Computed values

Li₄PbNiO₆ (C2, no. 5)
functional: r2SCAN+U
energy above the ground-state hull: 26 meV/atom
theoretical density: 5.67 g/cm3
heat of formation with spin-orbit effects included: -1.586 eV per atom